Simulation summary

With rVV10, we obtain for a 2D sheet of Hf₂SnS₅Se (space group Cm) (2-layer slab) (remark: doubtful) an electron affinity of 5.81 eV. Calculations on tellurium replacing iodine (site 1 of 2) in RbKPb₂I₆ (space group R3) (site fraction 1/18) with PBEsol+D3(BJ) (remark: doubtful: it includes the strain energy of another functional's geometry) yield a substitution energy of 2.74 eV. Calculations on the (100) surface of Pt4Zn3Ga (space group I4/mmm) (8.0 Å film) with r²SCAN yield a work function of 4.75 eV. With r2SCAN+rVV10, we obtain for antimony replacing lead in tetragonal PbTiO₃ (space group P4mm) (site fraction 1/8) (remark: doubtful) a net spin moment of the cell of 1 μB. With PBEsol, we obtain for a (100) surface slab of CeCu₂Si₂ (t ≈ 8 Å, outermost Ce atoms replaced with Y) a density of states within about 0.2 eV of the Fermi level of 0.920 states/eV per atom. With r²SCAN, we obtain for a neutral hafnium vacancy in HfMnIr₂ (space group Pmmm) (32-atom supercell, referenced to the pure elements) a formation energy of 4.99 eV. Calculations on Ti₂Si₂MoC₅ (space group P3m1) with PBEsol yield a density of states within about 0.4 eV of the Fermi level of 0.316 states/eV per atom. Calculations on a neutral arsenic vacancy in Ba₄Au₂AsP (space group P2/m) (32-atom supercell) with PBEsol (remark: doubtful) yield a net spin moment of the cell of 0.313 μB and a largest spin moment on one atom of 0.009 μB.